Calculated properties

According to BEEF-vdW, HfTa3 [Fm-3m] has a volume of 19 Å³ per atom. At the HSE06 level, tetragonal Ni3Cu [I4/mmm, No. 139] (remark: doubtful: it includes the strain energy of another functional's geometry) shows a formation energy of 0.1 eV per atom.